Relaxed structures from a DFT study of a Si vacancy near the interface of Si2N2O on Si(001)

They can include metastable forms and reference structures, such as a clean host or a free molecule. Learned potentials proposed many of the starting structures, and made any amorphous part.

A periodic cell (H8N50O25Si160, charge -2), relaxed in r2SCAN:
243
Lattice="11.5491 0 0 0 11.5491 0 -0.0578 0.2343 28.0609" pbc="T T T"
O 7.338 7.466 0.098
N 11.325 0.234 0.163
N 3.498 3.34 0.342
Si 9.491 3.912 0.719
Si 6.527 11.492 0.664
Si 1.381 0.341 0.888
Si 5.095 3.704 0.917
Si 5.874 7.634 0.857
Si 1.369 7.774 0.901
Si 9.698 0.105 0.982
Si 10.481 7.812 0.988
Si 2.072 4.028 1.129
Si 1.903 9.817 2.033
Si 5.815 1.819 2.101
Si 9.628 5.875 2.078
Si 5.96 9.651 2.089
Si 5.581 5.716 2.183
Si 9.762 9.683 2.248
Si 9.531 2.069 2.251
Si 1.676 2.095 2.408
Si 1.927 5.986 2.36
Si 7.648 5.827 3.442
Si 3.902 9.772 3.378
Si 3.812 1.934 3.488
Si 7.629 2.001 3.588
Si 11.481 5.788 3.6
Si 7.789 9.632 3.562
Si 0.1 9.762 3.615
Si 11.368 2.057 3.745
Si 3.829 5.941 3.693
Si 7.708 0.046 4.91
Si 3.84 0.061 4.888
Si 3.847 3.897 4.878
Si 7.683 3.951 4.895
Si 7.695 7.721 4.909
Si -0.001 7.781 4.921
Si 3.878 7.912 4.916
Si 11.525 0.09 5.017
Si 11.49 3.963 5.057
Si 1.941 0.091 6.304
Si 5.772 0.081 6.261
Si 9.589 0.066 6.339
Si 1.945 3.914 6.284
Si 5.763 3.957 6.258
Si 9.552 3.955 6.343
Si 1.942 7.805 6.28
Si 5.786 7.825 6.298
Si 9.616 7.77 6.3
Si 5.784 2.029 7.621
Si 1.968 5.849 7.627
Si 5.768 5.87 7.638
Si 1.944 2.016 7.665
Si 9.598 2.015 7.677
Si 9.604 5.863 7.696
Si 1.92 9.719 7.667
Si 5.785 9.745 7.67
Si 9.595 9.696 7.693
Si 0.001 2.021 9.008
Si 3.874 2.045 9.01
Si 7.678 2.029 9.035
Si 0.03 5.826 8.986
Si 3.868 5.844 9.021
Si 7.673 5.871 9.047
Si 0.001 9.718 9.031
Si 3.857 9.739 9.031
Si 7.679 9.751 9.069
Si 0.031 7.745 10.329
Si 3.867 7.78 10.345
Si 0.012 0.118 10.383
Si 3.86 0.147 10.387
Si 7.706 0.141 10.438
Si 0.017 3.929 10.403
Si 3.852 3.934 10.429
Si 7.686 3.935 10.428
Si 7.688 7.806 10.39
Si 1.941 0.188 11.748
Si 1.953 7.786 11.689
Si 5.76 7.761 11.739
Si 9.662 7.806 11.678
Si 5.762 0.148 11.789
Si 9.66 0.145 11.771
Si 1.923 3.92 11.814
Si 5.766 3.889 11.824
Si 9.635 3.912 11.771
Si 9.601 5.898 13.043
Si 1.889 9.746 12.963
Si 5.759 9.714 13.035
Si 9.805 9.722 13.04
Si 5.759 5.837 13.136
Si 1.921 5.904 13.11
Si 9.774 2.03 13.213
Si 1.851 2.047 13.265
Si 5.765 2.004 13.303
Si 7.782 9.582 14.213
Si 3.78 9.722 14.325
Si 11.493 6.093 14.396
Si 7.83 1.923 14.539
Si 3.845 5.826 14.52
Si 7.706 5.799 14.466
Si 0.151 10.159 14.456
Si 3.767 1.987 14.686
Si 0.024 1.947 14.802
Si -0.031 8.145 15.581
Si 0.003 4.216 15.732
Si 3.747 7.836 15.73
Si 7.619 7.777 15.728
Si 7.899 11.36 15.662
Si 7.843 3.896 15.887
Si 3.641 11.452 15.902
Si 3.782 4 16.076
Si 5.875 10.725 16.823
Si 9.578 8.244 16.911
Si 5.646 8.2 17.035
Si 1.77 7.873 17.05
Si 5.893 3.675 17.183
Si 1.278 11.048 17.235
Si 9.777 4.428 17.266
Si 1.728 4.648 17.277
Si 9.745 11.051 17.339
O 9.369 0.983 18.047
N 1.636 6.304 18.005
N 1.737 9.428 17.978
N 9.114 9.556 18.135
N 6.081 2.188 18.223
H 10.075 3.355 18.242
Si 9.761 6.568 18.429
O 5.32 7.274 18.415
O 1.399 3.523 18.463
N 1.74 0.633 18.565
N 6.29 4.686 18.61
Si 6.127 0.485 18.679
N 8.246 7.111 19.087
Si 1.614 2.193 19.353
Si 5.481 5.974 19.39
Si 8.83 1.447 19.484
Si 6.611 3.248 19.474
Si 8.272 8.799 19.494
Si 3.22 0.318 19.587
N 10.992 7.035 19.647
N 4.801 11.218 19.561
Si 1.087 6.55 19.651
Si 1.585 9.441 19.677
N 7.465 0.472 19.855
N 3.281 2.034 19.852
H 7.919 6.597 19.898
O 6.788 9.368 19.937
N 8.208 3.006 19.968
N 4.077 5.129 19.957
O 0.025 9.656 20.102
N 2.074 7.904 20.324
O 10.06 1.153 20.505
Si 4.053 3.379 20.571
N 2.479 10.624 20.566
Si 10.804 8.368 20.735
Si 5.462 10.012 20.699
O 5.64 3.072 20.788
N 1.315 5.315 20.769
O 6.228 6.464 20.823
N 0.744 2.497 20.921
N 9.18 8.723 20.981
Si 2.98 5.452 21.213
N 4.691 8.588 21.415
Si 7.458 0.317 21.566
Si 10.8 2.076 21.607
Si 8.378 3.248 21.679
Si 1.307 3.899 21.749
O 9.984 3.496 21.822
N 3.027 3.843 21.827
Si 3.041 8.116 21.777
N 5.984 11.123 21.956
H 7.61 4.404 22.124
Si 5.872 7.452 22.086
O -0.047 8.157 22.196
Si 2.385 10.774 22.236
N 8.668 10.957 22.341
N 7.989 1.75 22.488
N 3.038 6.564 22.494
Si 8.64 9.273 22.494
O 3.573 11.709 22.724
N 7.117 8.473 22.764
O 1.042 11.418 22.821
N 2.547 9.251 22.953
Si 5.101 0.309 23.19
N 10.716 1.416 23.228
H 6.017 2.525 23.344
Si 9.096 0.702 23.399
N 5.144 2.018 23.365
N 0.785 4.259 23.423
N 5.357 6.382 23.457
H 6.693 8.857 23.61
Si 11.074 8.066 23.749
Si 0.783 1.071 23.877
N 2.174 2.109 23.949
O 7.93 6.056 23.86
N 10.509 6.492 23.948
N 9.707 9.116 23.925
Si 3.752 5.963 23.968
Si 3.852 2.596 24.273
N 3.473 4.302 24.411
Si 11.299 5.095 24.419
Si 1.87 3.663 24.643
Si 6.505 5.971 24.599
Si 2.177 9.355 24.61
Si 9.188 5.93 24.824
N 0.861 8.217 24.842
N 5.389 11.351 24.795
H 1.776 10.692 24.93
N 8.499 11.559 24.91
N 9.855 4.342 25.016
H 5.196 10.408 25.107
O 6.535 4.472 25.223
Si 9.187 10.03 25.285
O 0.553 0.702 25.447
N 3.19 6.769 25.398
O 3.448 9.284 25.699
O 6.415 7.114 25.767
N 4.113 2.075 25.95
N 0.642 5.541 25.876
Si 1.494 6.984 25.868
Si 5.405 0.972 26.046
N 6.851 1.955 26.133
O 8.063 9.188 26.123
O 8.892 6.672 26.243
N 9.781 1.733 26.323
N 1.621 3.246 26.32
O 10.396 10.487 26.287
Si 8.243 0.978 26.365
Si 9.75 3.426 26.445
Si 10.966 0.473 26.54
Si 6.865 3.623 26.591
Si 7.681 7.698 26.601
Si 3.542 7.94 26.627
Si 2.934 2.441 27.128
Si 0.786 4.423 27.248
N 8.359 3.877 27.365
N 1.984 7.678 27.38
O 5.441 11.659 27.441
O 5.775 4.241 27.573
H 10.018 8.183 27.637
N 10.78 3.975 27.692
O 4.705 8.033 27.714
O 2.4 1.022 27.778
N 8.132 0.293 28.003

A periodic cell (H8N50O25Si160), relaxed in r2SCAN:
243
Lattice="11.5491 0 0 0 11.5491 0 -0.0578 0.2343 28.0609" pbc="T T T"
O 7.325 7.443 0.1
N 11.323 0.232 0.166
N 3.495 3.335 0.333
Si 9.486 3.911 0.711
Si 6.523 11.489 0.662
Si 1.381 0.339 0.888
Si 5.091 3.701 0.913
Si 5.861 7.628 0.852
Si 1.371 7.77 0.889
Si 9.697 0.108 0.988
Si 10.481 7.813 0.987
Si 2.072 4.029 1.118
Si 1.909 9.816 2.028
Si 5.818 1.824 2.104
Si 9.631 5.876 2.078
Si 5.963 9.649 2.087
Si 5.579 5.715 2.186
Si 9.536 2.077 2.256
Si 9.768 9.685 2.25
Si 1.683 2.101 2.408
Si 1.935 5.988 2.354
Si 7.652 5.836 3.444
Si 3.91 9.78 3.375
Si 3.821 1.949 3.496
Si 7.633 2.016 3.595
Si 11.491 5.796 3.598
Si 7.795 9.64 3.561
Si 0.11 9.769 3.613
Si 11.378 2.071 3.749
Si 3.833 5.949 3.698
Si 3.855 0.071 4.887
Si 7.723 0.057 4.911
Si 3.863 3.914 4.895
Si 7.695 3.969 4.909
Si 7.709 7.732 4.913
Si 0.016 7.791 4.921
Si 3.892 7.925 4.918
Si -0.007 0.101 5.014
Si 11.509 3.978 5.063
Si 1.959 0.106 6.303
Si 5.788 0.097 6.262
Si 9.609 0.082 6.338
Si 1.962 3.936 6.298
Si 5.781 3.986 6.285
Si 1.958 7.824 6.283
Si 5.802 7.848 6.304
Si 9.636 7.788 6.301
Si 9.573 3.977 6.353
Si 5.807 2.041 7.628
Si 1.994 5.879 7.64
Si 1.966 2.03 7.667
Si 9.626 2.032 7.678
Si 5.794 5.912 7.671
Si 9.639 5.889 7.709
Si 1.944 9.739 7.671
Si 9.624 9.715 7.695
Si 5.808 9.767 7.68
Si 0.028 2.042 9.014
Si 7.708 2.046 9.036
Si 3.895 2.063 9.012
Si 0.065 5.863 9.008
Si 0.03 9.744 9.039
Si 3.879 9.766 9.04
Si 3.886 5.889 9.052
Si 7.718 5.919 9.071
Si 7.711 9.778 9.072
Si 0.043 0.141 10.393
Si 3.885 0.17 10.396
Si 7.754 0.159 10.448
Si 0.061 3.952 10.403
Si 3.885 3.955 10.425
Si 7.725 3.96 10.412
Si 0.071 7.789 10.358
Si 3.884 7.832 10.389
Si 7.752 7.863 10.43
Si 9.669 3.945 11.746
Si 9.73 7.875 11.743
Si 1.968 0.233 11.765
Si 5.799 0.175 11.78
Si 9.706 0.178 11.801
Si 5.807 3.935 11.801
Si 1.97 3.957 11.816
Si 5.803 7.776 11.752
Si 1.966 7.853 11.757
Si 9.612 5.913 13.022
Si 5.84 9.745 13.029
Si 1.957 5.932 13.124
Si 5.783 5.857 13.149
Si 1.928 9.842 13.053
Si 9.836 2.08 13.203
Si 9.889 9.807 13.153
Si 5.873 2.035 13.267
Si 1.903 2.083 13.278
Si 7.823 9.568 14.247
Si 3.843 9.723 14.345
Si 11.501 6.05 14.355
Si 7.909 1.936 14.546
Si 7.736 5.776 14.457
Si 3.87 5.877 14.543
Si 3.87 2.124 14.647
Si 0.263 10.124 14.691
Si 0.068 2.01 14.803
Si 11.49 8.039 15.6
Si 4.393 11.568 15.602
Si 0.001 4.222 15.748
Si 7.631 7.733 15.725
Si 8.095 11.366 15.655
Si 3.745 7.875 15.791
Si 7.865 3.892 15.899
Si 3.816 4.061 16.108
Si 9.556 8.198 16.936
Si 6.141 10.656 16.862
Si 5.682 8.152 17.049
Si 1.715 7.846 17.066
Si 5.913 3.671 17.189
Si 9.776 4.403 17.291
Si 1.719 4.646 17.281
Si 0.702 10.924 17.371
Si 9.716 11.011 17.443
N 1.614 6.288 18.011
N 1.534 9.412 17.962
O 9.322 0.96 18.066
N 6.074 2.165 18.194
H 10.08 3.311 18.242
N 9.092 9.508 18.159
N 1.608 0.569 18.423
O 1.353 3.503 18.427
O 5.322 7.23 18.405
Si 9.74 6.53 18.461
N 6.292 4.658 18.619
Si 6.115 0.48 18.688
N 8.218 7.072 19.095
Si 1.524 2.148 19.289
Si 5.459 5.931 19.399
Si 3.155 0.258 19.481
Si 8.791 1.427 19.512
Si 6.584 3.211 19.477
Si 8.241 8.753 19.525
N 4.759 11.175 19.483
N 3.201 1.971 19.733
Si 1.062 6.527 19.663
N 10.966 7.011 19.659
Si 1.513 9.415 19.684
N 7.426 0.454 19.867
N 4.045 5.077 19.919
H 7.877 6.551 19.896
O 6.757 9.346 19.909
N 8.177 2.984 19.979
O -0.038 9.638 20.128
N 2.043 7.89 20.301
O 10.025 1.105 20.508
Si 3.987 3.304 20.503
N 2.415 10.624 20.51
O 5.568 2.982 20.74
Si 5.425 9.984 20.677
N 1.294 5.279 20.754
O 6.194 6.43 20.823
Si 10.762 8.334 20.763
N 0.692 2.458 20.872
N 9.137 8.677 21.006
Si 2.964 5.391 21.199
N 4.663 8.555 21.379
Si 7.421 0.287 21.582
Si 10.767 2.035 21.609
Si 8.347 3.221 21.698
Si 1.268 3.852 21.724
O 9.956 3.46 21.817
N 2.987 3.767 21.774
Si 3.021 8.08 21.759
N 5.934 11.099 21.926
H 7.568 4.375 22.131
Si 5.84 7.425 22.089
O 11.486 8.133 22.202
Si 2.354 10.761 22.199
N 8.628 10.926 22.349
N 7.961 1.719 22.492
N 3.029 6.521 22.462
Si 8.604 9.244 22.522
O 3.542 11.703 22.664
N 7.073 8.458 22.767
O 1.013 11.399 22.791
N 2.528 9.233 22.912
Si 5.059 0.292 23.172
N 10.691 1.382 23.226
N 5.114 2 23.341
Si 9.071 0.672 23.41
H 5.999 2.487 23.384
N 0.754 4.219 23.394
N 5.337 6.362 23.453
H 6.643 8.833 23.613
Si 11.055 8.048 23.759
Si 0.764 1.037 23.874
N 2.15 2.08 23.938
O 7.913 6.043 23.854
N 10.491 6.473 23.94
N 9.684 9.094 23.935
Si 3.734 5.936 23.959
Si 3.829 2.572 24.264
N 3.442 4.277 24.374
Si 11.279 5.07 24.398
Si 1.841 3.638 24.63
Si 6.489 5.956 24.598
Si 2.174 9.338 24.584
Si 9.171 5.912 24.822
N 0.856 8.204 24.829
N 5.357 11.339 24.774
H 1.793 10.685 24.885
N 8.481 11.538 24.919
N 9.838 4.323 25.006
H 5.191 10.392 25.091
O 6.517 4.455 25.216
Si 9.171 10.012 25.302
O 0.54 0.661 25.439
N 3.179 6.748 25.382
O 3.444 9.259 25.668
N 0.643 5.513 25.843
O 6.399 7.1 25.763
N 4.105 2.064 25.938
Si 1.487 6.965 25.854
Si 5.396 0.96 26.035
N 6.843 1.943 26.122
O 8.042 9.172 26.132
O 8.878 6.656 26.239
N 9.777 1.718 26.316
N 1.61 3.225 26.312
O 10.38 10.47 26.3
Si 8.236 0.971 26.37
Si 9.742 3.411 26.44
Si 10.958 0.456 26.544
Si 6.856 3.611 26.587
Si 7.664 7.679 26.602
Si 3.536 7.924 26.612
Si 2.929 2.431 27.122
Si 0.78 4.41 27.234
N 8.352 3.861 27.361
N 1.976 7.662 27.366
O 5.443 11.649 27.432
O 5.774 4.238 27.572
H 10.008 8.176 27.638
N 10.773 3.973 27.682
O 4.692 8.027 27.706
O 2.4 1.015 27.778
N 8.129 0.295 28.011

A periodic cell (H8N50O25Si160, charge +2), relaxed in r2SCAN:
243
Lattice="11.5491 0 0 0 11.5491 0 -0.0578 0.2343 28.0609" pbc="T T T"
O 7.336 7.432 0.107
N 11.314 0.239 0.17
N 3.481 3.357 0.352
Si 6.505 11.464 0.634
Si 9.472 3.89 0.708
Si 1.379 0.345 0.886
Si 5.091 3.702 0.912
Si 5.874 7.622 0.866
Si 1.375 7.778 0.913
Si 9.685 0.09 0.989
Si 10.486 7.79 0.994
Si 2.057 4.034 1.146
Si 1.91 9.818 2.04
Si 5.8 1.797 2.078
Si 9.63 5.849 2.08
Si 5.962 9.638 2.09
Si 9.524 2.053 2.25
Si 5.585 5.699 2.189
Si 9.766 9.663 2.248
Si 1.675 2.089 2.414
Si 1.939 5.987 2.375
Si 3.913 9.75 3.387
Si 3.816 1.908 3.486
Si 7.652 5.796 3.451
Si 7.619 1.969 3.573
Si 11.488 5.764 3.603
Si 7.796 9.609 3.56
Si 0.106 9.745 3.615
Si 11.365 2.034 3.743
Si 3.845 5.909 3.712
Si 3.861 0.04 4.895
Si 3.867 3.857 4.894
Si 7.689 3.907 4.897
Si 7.709 7.695 4.907
Si 0.013 7.76 4.918
Si 3.903 7.885 4.929
Si 7.726 11.571 4.904
Si -0.009 0.07 5.017
Si 11.503 3.933 5.059
Si 1.959 0.064 6.303
Si 5.802 0.053 6.264
Si 1.958 3.872 6.288
Si 5.786 3.892 6.283
Si 9.565 3.914 6.344
Si 9.634 7.743 6.294
Si 1.958 7.775 6.278
Si 5.817 7.792 6.316
Si 9.607 11.586 6.336
Si 1.988 5.813 7.617
Si 5.813 5.814 7.639
Si 1.97 1.977 7.68
Si 5.825 1.962 7.675
Si 9.627 1.974 7.686
Si 9.628 5.831 7.684
Si 1.947 9.691 7.663
Si 5.827 9.727 7.676
Si 9.624 9.667 7.687
Si 0.026 1.973 9.022
Si 3.891 1.977 9.044
Si 0.051 5.785 8.976
Si 3.901 5.795 8.989
Si 0.03 9.678 9.026
Si 3.892 9.719 9.018
Si 7.745 1.965 9.091
Si 7.721 5.813 9.058
Si 7.726 9.722 9.079
Si 0.061 7.706 10.316
Si 3.934 7.742 10.28
Si 0.059 3.887 10.398
Si 3.924 3.901 10.408
Si 7.699 7.764 10.371
Si 0.041 11.612 10.398
Si 3.866 11.625 10.446
Si 7.782 3.886 10.467
Si 7.787 11.619 10.515
Si 2.036 7.713 11.604
Si 9.667 7.707 11.639
Si 5.779 7.747 11.726
Si 5.803 0.129 11.802
Si 1.988 3.88 11.755
Si 5.84 3.907 11.806
Si 1.912 11.63 11.827
Si 9.741 3.844 11.853
Si 9.775 11.578 11.886
Si 2.035 5.854 13.03
Si 1.904 9.569 13.009
Si 5.726 9.694 13.03
Si 5.858 5.85 13.139
Si 9.69 5.866 13.079
Si 9.774 9.527 13.107
Si 2.001 2.032 13.226
Si 9.853 1.931 13.327
Si 5.852 2.033 13.252
Si 7.724 9.565 14.225
Si 0.115 6.301 14.298
Si 0.151 8.833 14.44
Si 3.767 9.78 14.369
Si 3.923 5.796 14.477
Si 7.792 5.851 14.509
Si 3.904 2.042 14.643
Si 7.853 1.989 14.567
Si 0.244 2.188 14.812
Si 3.858 7.827 15.643
Si 7.589 11.412 15.588
Si 0.125 4.441 15.802
Si 7.727 7.843 15.79
Si 7.889 3.952 15.925
Si 3.588 11.594 15.896
Si 3.87 4.017 16.067
Si 0.18 9.876 16.603
Si 1.099 0.642 16.703
Si 5.7 10.753 16.907
Si 9.669 8.584 17.023
Si 5.692 8.223 17.079
Si 5.94 3.685 17.213
Si 2.119 7.759 17.198
Si 9.834 4.537 17.253
Si 1.883 4.663 17.338
Si 9.076 11.085 17.383
N 1.401 9.189 17.823
O 9.272 1.017 18.039
N 1.745 6.326 18.033
N 6.093 2.19 18.243
N 0.967 1.106 18.277
H 10.165 3.542 18.305
N 8.873 9.656 18.28
Si 9.867 6.691 18.379
O 5.324 7.285 18.421
O 1.575 3.741 18.636
N 6.288 4.701 18.639
Si 6.109 0.503 18.763
N 8.298 7.139 18.972
Si 1.474 2.263 19.332
Si 5.473 5.988 19.42
Si 8.812 1.486 19.537
Si 6.585 3.259 19.51
Si 1.441 9.508 19.55
H 7.935 6.463 19.636
N 11.02 7.063 19.644
Si 8.216 8.746 19.603
Si 1.114 6.614 19.7
N 4.865 11.204 19.72
N 3.185 2.006 19.801
N 7.468 0.473 19.894
N 8.175 3.029 20.012
N 4.049 5.171 19.953
O 6.761 9.318 19.998
O 11.448 9.677 20.033
Si 3.486 0.409 20.254
N 2.072 8.031 20.273
N 2.243 10.783 20.401
O 10.057 1.199 20.513
Si 3.969 3.408 20.51
O 5.541 3.04 20.753
N 1.306 5.415 20.832
O 6.255 6.492 20.814
Si 10.779 8.374 20.766
Si 5.523 9.973 20.821
N 0.693 2.577 20.932
N 9.145 8.63 21.043
Si 2.981 5.481 21.252
N 4.693 8.58 21.444
Si 7.49 0.306 21.616
Si 10.771 2.127 21.644
Si 8.339 3.256 21.74
N 2.992 3.858 21.798
Si 1.271 3.955 21.77
Si 3.041 8.161 21.77
O 9.936 3.534 21.864
N 6.026 11.107 22.047
O 3.571 0.285 22.113
Si 5.879 7.432 22.125
Si 2.23 10.797 22.12
H 7.51 4.376 22.169
O -0.019 8.229 22.196
N 8.722 10.944 22.335
N 7.984 1.737 22.519
N 3.033 6.623 22.502
Si 8.638 9.262 22.553
N 7.093 8.496 22.791
N 2.578 9.365 22.906
O 1.024 11.472 22.86
Si 5.024 0.377 23.111
N 10.703 1.446 23.253
N 5.076 2.063 23.308
H 5.972 2.534 23.298
Si 9.102 0.691 23.438
N 0.774 4.271 23.433
N 5.355 6.363 23.454
H 6.665 8.864 23.642
O 7.919 6.051 23.844
Si 11.082 8.076 23.759
Si 0.766 1.126 23.925
N 2.187 2.115 23.949
N 10.51 6.504 23.925
Si 3.748 5.995 23.99
N 9.706 9.105 23.953
Si 3.85 2.645 24.307
N 3.453 4.333 24.386
Si 11.294 5.115 24.436
Si 6.504 5.945 24.606
Si 2.186 9.4 24.602
Si 1.86 3.684 24.654
N 5.066 11.399 24.713
Si 9.181 5.938 24.808
N 0.901 8.233 24.802
H 1.794 10.736 24.932
N 8.452 11.526 24.909
N 9.852 4.353 25.005
H 4.926 10.44 25.01
O 6.52 4.437 25.196
Si 9.17 10.015 25.318
N 3.196 6.779 25.413
O 0.553 0.716 25.472
O 3.465 9.28 25.661
O 6.407 7.086 25.768
N 0.634 5.569 25.882
Si 1.502 7.005 25.877
Si 5.343 0.967 26.03
N 4.113 2.135 25.967
N 6.814 1.919 26.096
O 8.042 9.172 26.137
O 8.89 6.67 26.228
N 9.756 1.72 26.287
N 1.609 3.271 26.319
O 10.391 10.492 26.284
Si 8.217 0.964 26.368
Si 9.731 3.418 26.427
Si 10.95 0.479 26.556
Si 6.839 3.591 26.577
Si 7.669 7.676 26.611
Si 3.548 7.958 26.636
Si 2.918 2.469 27.145
N 8.335 3.844 27.347
Si 0.764 4.438 27.26
N 1.984 7.715 27.377
O 5.443 11.594 27.376
O 5.756 4.223 27.555
H 10.028 8.156 27.639
N 10.759 3.964 27.675
O 4.714 8.05 27.713
O 2.392 1.038 27.768
N 8.118 0.284 27.999

A periodic cell (H8N50O25Si160, charge +1, net moment 1 μB), relaxed in r2SCAN:
243
Lattice="11.5491 0 0 0 11.5491 0 -0.0578 0.2343 28.0609" pbc="T T T"
O 7.332 7.434 0.106
N 11.314 0.238 0.167
N 3.48 3.359 0.349
Si 6.502 11.465 0.63
Si 9.472 3.889 0.707
Si 1.379 0.347 0.883
Si 5.088 3.702 0.913
Si 5.868 7.623 0.861
Si 1.375 7.779 0.91
Si 9.684 0.091 0.987
Si 10.485 7.791 0.994
Si 2.055 4.035 1.142
Si 1.91 9.82 2.038
Si 5.798 1.797 2.079
Si 9.63 5.849 2.081
Si 5.96 9.639 2.088
Si 9.524 2.053 2.25
Si 5.583 5.701 2.188
Si 9.765 9.665 2.248
Si 1.675 2.09 2.413
Si 1.938 5.987 2.373
Si 3.912 9.752 3.389
Si 3.815 1.909 3.489
Si 7.651 5.799 3.451
Si 7.618 1.97 3.575
Si 11.489 5.766 3.604
Si 7.793 9.611 3.559
Si 0.105 9.747 3.615
Si 11.365 2.035 3.744
Si 3.843 5.91 3.713
Si 3.86 0.042 4.899
Si 3.866 3.858 4.897
Si 7.688 3.909 4.9
Si 7.709 7.698 4.909
Si 0.015 7.762 4.919
Si 3.903 7.886 4.931
Si 7.724 11.573 4.908
Si -0.01 0.071 5.019
Si 11.503 3.935 5.061
Si 1.958 0.064 6.308
Si 5.801 0.056 6.271
Si 1.958 3.873 6.293
Si 5.785 3.895 6.288
Si 9.565 3.917 6.348
Si 9.635 7.746 6.296
Si 1.959 7.776 6.282
Si 5.817 7.794 6.319
Si 9.607 11.588 6.34
Si 1.99 5.814 7.623
Si 5.813 5.818 7.644
Si 1.968 1.977 7.685
Si 5.824 1.967 7.682
Si 9.626 1.977 7.691
Si 9.631 5.835 7.687
Si 1.948 9.691 7.669
Si 5.827 9.728 7.683
Si 9.625 9.669 7.692
Si 0.025 1.974 9.03
Si 0.053 5.788 8.983
Si 3.902 5.8 8.999
Si 0.03 9.679 9.033
Si 3.891 9.719 9.027
Si 3.887 1.979 9.05
Si 7.745 1.969 9.099
Si 7.723 5.817 9.061
Si 7.728 9.724 9.086
Si 0.061 7.707 10.326
Si 3.93 7.745 10.296
Si 0.06 3.89 10.406
Si 3.923 3.903 10.415
Si 7.699 7.765 10.378
Si 0.041 11.612 10.407
Si 7.786 3.894 10.474
Si 3.868 11.628 10.453
Si 7.789 11.622 10.522
Si 2.03 7.73 11.625
Si 9.667 7.705 11.647
Si 5.78 7.749 11.737
Si 5.805 0.126 11.81
Si 1.988 3.895 11.767
Si 5.842 3.9 11.809
Si 1.915 11.638 11.833
Si 9.746 3.845 11.864
Si 9.774 11.576 11.898
Si 1.891 9.589 13.031
Si 5.731 9.695 13.046
Si 5.845 5.841 13.138
Si 2.017 5.871 13.052
Si 9.686 5.867 13.094
Si 9.759 9.52 13.116
Si 2.016 2.042 13.229
Si 9.869 1.932 13.337
Si 5.878 2.028 13.259
Si 0.1 6.332 14.332
Si 7.718 9.548 14.251
Si 3.767 9.792 14.378
Si 3.914 5.814 14.488
Si 7.773 5.814 14.506
Si 0.127 8.887 14.48
Si 7.872 1.933 14.584
Si 3.929 2.045 14.637
Si 0.266 2.191 14.819
Si 3.82 7.845 15.661
Si 7.721 11.364 15.661
Si 0.111 4.44 15.803
Si 7.683 7.789 15.786
Si 7.893 3.911 15.92
Si 3.655 11.606 15.908
Si 3.869 4.022 16.065
Si 0.064 9.983 16.628
Si 1.192 0.623 16.693
Si 5.769 10.743 16.887
Si 9.626 8.436 17
Si 2.007 7.786 17.142
Si 5.67 8.213 17.078
Si 5.941 3.67 17.207
Si 9.826 4.484 17.273
Si 1.872 4.675 17.33
Si 9.363 11.02 17.361
N 1.306 9.205 17.818
N 1.714 6.341 18.015
O 9.312 0.98 18.05
N 6.092 2.175 18.24
N 8.915 9.581 18.246
N 1.014 1.098 18.267
H 10.187 3.431 18.257
Si 9.827 6.626 18.41
O 5.317 7.278 18.426
O 1.579 3.747 18.631
N 6.289 4.684 18.634
Si 6.13 0.483 18.746
N 8.274 7.08 19.045
Si 1.489 2.266 19.32
Si 5.484 5.979 19.411
Si 8.827 1.455 19.518
Si 6.592 3.242 19.502
Si 1.419 9.515 19.538
N 11.007 7.061 19.648
Si 8.226 8.73 19.575
Si 1.103 6.622 19.683
N 4.872 11.2 19.709
N 3.196 2.01 19.803
H 7.963 6.468 19.793
N 7.474 0.461 19.894
N 4.054 5.164 19.944
N 8.184 3.007 19.998
O 6.77 9.308 19.994
O 11.446 9.692 20.075
Si 3.491 0.406 20.23
N 2.064 8.037 20.261
N 2.246 10.783 20.389
O 10.056 1.185 20.528
Si 3.98 3.41 20.508
O 5.552 3.039 20.755
N 1.308 5.418 20.817
O 6.236 6.477 20.827
Si 10.77 8.371 20.764
Si 5.53 9.97 20.804
N 0.697 2.577 20.925
N 9.139 8.633 21.042
Si 2.982 5.484 21.235
N 4.691 8.585 21.438
Si 7.491 0.305 21.608
Si 10.777 2.123 21.637
Si 8.345 3.247 21.719
Si 3.035 8.164 21.75
N 2.994 3.863 21.794
Si 1.273 3.961 21.755
O 9.94 3.53 21.86
N 6.027 11.102 22.041
O 3.572 0.281 22.11
H 7.521 4.373 22.144
Si 5.871 7.435 22.12
Si 2.231 10.799 22.105
O -0.025 8.213 22.196
N 8.717 10.944 22.341
N 7.982 1.738 22.518
N 3.033 6.625 22.488
Si 8.632 9.26 22.544
N 7.088 8.492 22.795
N 2.57 9.364 22.894
O 1.028 11.473 22.854
Si 5.021 0.371 23.099
N 10.704 1.447 23.254
N 5.079 2.056 23.309
H 5.969 2.535 23.262
Si 9.1 0.694 23.432
N 0.775 4.275 23.428
N 5.349 6.369 23.458
H 6.657 8.867 23.64
O 7.915 6.045 23.848
Si 11.075 8.073 23.753
Si 0.766 1.123 23.919
N 2.188 2.113 23.948
N 10.504 6.501 23.929
Si 3.741 5.997 23.977
N 9.7 9.102 23.952
Si 3.852 2.645 24.299
N 3.454 4.333 24.382
Si 11.292 5.113 24.433
Si 1.861 3.682 24.642
Si 6.498 5.946 24.605
Si 2.182 9.397 24.586
N 5.063 11.399 24.707
Si 9.178 5.934 24.81
N 0.895 8.233 24.799
H 1.791 10.731 24.925
N 8.452 11.528 24.91
N 9.851 4.349 25.006
H 4.919 10.441 25.007
O 6.513 4.439 25.201
Si 9.169 10.014 25.312
N 3.188 6.775 25.408
O 0.553 0.716 25.47
O 3.462 9.277 25.649
O 6.405 7.086 25.771
N 0.623 5.574 25.885
Si 1.495 7.007 25.872
Si 5.343 0.968 26.02
N 4.114 2.138 25.963
N 6.814 1.92 26.096
O 8.044 9.172 26.139
O 8.886 6.667 26.231
N 9.756 1.719 26.291
N 1.61 3.276 26.312
O 10.39 10.49 26.282
Si 8.216 0.963 26.365
Si 9.731 3.416 26.427
Si 10.95 0.477 26.551
Si 6.838 3.592 26.576
Si 7.668 7.677 26.61
Si 3.544 7.956 26.627
Si 2.917 2.473 27.138
N 8.336 3.844 27.346
Si 0.762 4.44 27.255
N 1.982 7.717 27.374
O 5.442 11.597 27.371
O 5.759 4.223 27.561
H 10.025 8.156 27.639
N 10.76 3.961 27.676
O 4.708 8.05 27.707
O 2.39 1.043 27.764
N 8.116 0.284 27.998
